DFT results

B at the fcc Cu Σ9 (221)[1-10] symmetric tilt GB, 1 solute atom per 0.77 nm²
functional: RPBE
remark: only its sign in r2SCAN was checked against measurements
Rice-Wang change in the work of separation per solute atom (negative if embrittling) (solute left where the cleavage finds it): 0.68 eV

β-Si3N4(0001) bearing 6.0 NH2 groups and 6.0 NH groups per nm², reaction N-ZrCl3* + NH3 → N-ZrCl2(NH2)* + HCl (co-reactant's ligand exchange; following N-H* + ZrCl4 → N-ZrCl3* + HCl; the grafted Zr is bonded to one N and three NH2 of the surface), 1.50 nm² surface cell
functional: r2SCAN+rVV10
length of the new Zr-N bond in the product: 2.08 Å

clean (101) facet of anatase-phase TiO2, ordered monolayer of the carboxylic acid C13H10O2 (R-COOH → RCOO* + H*, R = biphenyl-4-yl, H* on a surface anion), areal density 5.17 nm⁻², 2-molecule supercell
functional: BEEF-vdW on rev-vdW-DF2 geometries
remark: this kind of calculation missed its lab check; such changes were mostly too negative; protons moved, so the layer isn't quite the equation's product
change in work function on coating (the step in the vacuum level, with no band bending): -2.16 eV

the transition state in the aqueous cleavage of the Hf-O bond of Hf(OH)3-OHf(OH)3 (a cluster model of HfO2) by water (helped by NH3), 3 further explicit waters, etchant at 1 mol/L, hydrolysis; at this point: Hf-O breaks
functional: ωB97M-V/SMD//B3LYP-D4
Hf-O Wiberg bond order (bond to the leaving group): 0.07
intrinsic atomic orbital charge on the central Hf: 1.77 e
intrinsic atomic orbital charge on the leaving O: -0.86 e

Hf_i in amorphous Ru50Ta50, relaxation started from the biggest holes in the network, averaged over sites
functional: r2SCAN
remark: a learned potential made the glass
Bader charge of Hf (at rest): 1.29 e
Bader volume of Hf (at rest): 13.5 Å³
magnetic moment of Hf (at rest): 0.0 μB
distance from Hf to its nearest atom (at rest): 2.58 Å

α-quartz SiO2 (space group P3221), O_i–C_Si center, charge -1, spin 1/2, about C1 symmetry, nucleus: O with 1 Si at 1.64 Å, part of the defect and with the most spin
functional: DD-PBE0 on HSE06 geometries
remark: this charge is never the stable one
isotropic ¹⁷O hyperfine coupling a: -56.9 MHz
axial ¹⁷O hyperfine coupling b (A∥ = a + 2b): -134 MHz
quadrupole coupling eQVzz/h of ¹⁷O: -13.3 MHz
net spin on the atom (in its Voronoi cell): 0.868 electrons

sublimation Zn(C4H7O2)2(s) → Zn(C4H7O2)2(g) (C4H7O2 has SMILES CC(C)C(=O)[O-]), chain structure, space group P21, 4 formula units per primitive cell
functional: rev-vdW-DF2
remark: this method missed its lab check on differences between like compounds; the volume may be wrong, to judge by measurements; this functional's sublimation energies depend on the pseudopotentials
static sublimation energy (no vibrations): 184.7 kJ/mol
sublimation enthalpy at 298 K (estimated as the static energy minus 2RT): 179.8 kJ/mol

Σ55 (756)[11-2] symmetric tilt grain boundary in bcc Mo
functional: r2SCAN
radius of the largest interstitial hole, to the nearest nucleus: 2.17 Å

the aqueous reaction Si(NH2)3(N(CH3)2) + H3PO4 → CH3(NHCH3) + Si(NH2)3(OP(O)(OH)2), undissociated molecules at 1 mol/L in pure water, no explicit solvent
functional: LC-ωPBE-D3(BJ)/SMD//B3LYP-D4
remark: checked against only a few measurements
Gibbs energy of reaction at 25 °C: -107.4 kJ/mol

vacuum-separated HfO2 (210) slab containing 8 cation planes and constructed from the antipolar orthorhombic structure (space group Pbca), indexed with a = 10.0 Å, b = 5.2 Å, c = 5.0 Å, no adsorbates
functional: r2SCAN+rVV10
remark: not checked against measurements
mean bond length of O bound to 2 cations (at the surface): 1.99 Å
mean Bader charge of O bound to 2 cations (at the surface): -1.25 e
mean bond length of O bound to 3 cations (at the surface): 2.10 Å
mean Bader charge of O bound to 3 cations (at the surface): -1.31 e

amorphous In-Zn oxide (In:Zn = 1:3), O atom (bonded to 2 In and 1 Zn at 1.93 to 2.14 Å), defect-free, quenched sample 2
functional: r2SCAN
remark: such values missed their lab check; a learned potential made the glass
quadrupole coupling C_Q of ¹⁷O: 4.67 MHz
field-gradient asymmetry η: 0.26

bare, unpassivated (100) MgO, Si atom (bonded to 3 H and N; one of 2 alike) of intact adsorbed trisilylamine, coverage 0.71 × 10¹⁴ cm⁻²
functional: r2SCAN ΔSCF on r2SCAN+rVV10 geometries
remark: its lab check passed, but had no case like this; at best metastable, as a reacted form is lower
core-level Si 2p3/2 binding energy (from the vacuum level of the adsorbate-free surface, calibrated to one measured line): 105.60 eV

an extra Ca atom in fluorosilicate glass (SiOF) with 7% F, charge +2, mean over cells
functional: r2SCAN
remark: the glass is a bond-switching model
Bader charge of Ca (at the transition state of migration): 1.74 e
net spin moment (at the transition state of migration): 0 μB
distance from Ca to its nearest atom (at the transition state of migration): 2.23 Å
strain energy of the glass (at the transition state of migration): 1.59 eV

the gas-phase ligand exchange Ni(CH2CHCH2)Cp + BH3 → NiHCp + BH2CH2CHCH2
functional: collision-limit rate theory on r2SCAN-D4//ωB97X-D3(BJ)
remark: not checked against measurements; no saddle was found, and the real rate may be far lower; needs a change of spin, so may be far slower
log10 of an upper bound on the rate constant in cm³ molecule⁻¹ s⁻¹ (100 °C, triplet path, high-pressure limit): -22.0
log10 of an upper bound on the rate constant in cm³ molecule⁻¹ s⁻¹ (200 °C, triplet path, high-pressure limit): -18.6
log10 of an upper bound on the rate constant in cm³ molecule⁻¹ s⁻¹ (300 °C, triplet path, high-pressure limit): -16.4
log10 of an upper bound on the rate constant in cm³ molecule⁻¹ s⁻¹ (400 °C, triplet path, high-pressure limit): -14.8

the gas-phase dissociation IrOBr3⁻ → IrOBr2 + Br⁻
functional: ωB97M-V//ωB97X-D3(BJ)
remark: not checked against measurements
dissociation energy at 0 K: 2.05 eV

amorphous oxide with a metal composition of In:Ga:Zn = 2:2:1, O atom (bonded to 2 In and 1 Ga at 1.83 to 2.14 Å), quenched sample no. 5, free of defects
functional: r2SCAN
remark: such values missed their lab check; a learned potential made the glass; the sign means little, as η is near 1
quadrupole coupling C_Q of ¹⁷O: 5.25 MHz
field-gradient asymmetry η: 0.93

gas-phase reaction SeEt2 → SeHEt + C2H4
functional: transition-state theory on ωB97M-V//PBE0-D3(BJ)
remark: not checked against measurements
log10 of the high-pressure rate constant in s⁻¹ (200 °C): -15.7
log10 of the high-pressure rate constant in s⁻¹ (300 °C): -10.5
log10 of the high-pressure rate constant in s⁻¹ (400 °C): -6.9

SiH2OC(CH3)(CHC(CH3)(O))(a) → SiHOC(CH3)(CHC(CH3)(O))(a) + H(a) on iridium(211)
functional: optB88-vdW//rev-vdW-DF2
remark: the same calculation in rev-vdW-DF2 missed its lab check; a pose with a barely broken bond is lower; the saddle is mainly another motion than the bond's breaking
activation barrier from the adsorbed reactant: 0.25 eV

V_O–N complex near the a-Al2O3/a-InGaZn4O7 interface, 6.4 Å into the a-InGaZn4O7 from interface 1
functional: HISS
remark: one site in one model; shallow levels aren't counted; includes a wider rearrangement of the stack
stable charge with the Fermi level at the VBM of amorphous InGaZn4O7: 3 e
stable charge with the Fermi level at the CBM of amorphous InGaZn4O7: -1 e

substrate-free ZrO2 film with a thickness of 5 cation layers, cut parallel to the (011) plane of the polar Pca21 crystal, c as the polar axis, unpassivated
functional: r2SCAN+rVV10
remark: not checked against measurements; it may have no barrier to the lower form; only metastable
polar displacement in the film's middle as a share of the bulk's (along the bulk's direction): 76 %
polar displacement of the cations relative to the anions in the film's middle (in-plane magnitude): 0.240 Å
polar displacement of the cations relative to the anions in the film's middle (toward the positive face): 0.079 Å

reaction Si2H6* → 2 SiH3* on Ni/Si-terminated NiSi(111) precovered with 2.6 Si per nm², surface cell area 1.16 nm²
functional: optB88-vdW//rev-vdW-DF2
remark: not checked against measurements
reaction energy (each species adsorbed separately): -0.95 eV

Ru(0001)/TiN(111)/Ru(0001) junction with an 7-atomic-plane, Ti-terminated rock-salt TiN spacer between hcp Ru electrodes, layers given from bottom to top, coincidence supercell of 9:7:9 surface cells, strain ≤ 1.6%, close-packed directions rotated by 19° then 19° from one crystal to the next
functional: r2SCAN
remark: an idealized interface
interlayer spacing (between the lower Ru and the TiN): 2.24 Å
shortest Ru-N distance (between the lower Ru and the TiN): 3.43 Å
shortest Ru-Ti distance (between the lower Ru and the TiN): 2.41 Å

Al–H bond cleavage in adsorbed AlH on Ru(0001), leaving Al* and H*
functional: rev-vdW-DF2
remark: this method missed its lab check
activation barrier from the adsorbed reactant: 0.03 eV

the gas-phase dissociation TiHCl2⁺ → TiCl2 + H⁺
functional: ωB97M-V//ωB97X-D3(BJ)
remark: not checked against measurements; a ground state's spin is unsure
dissociation energy at 0 K: 7.04 eV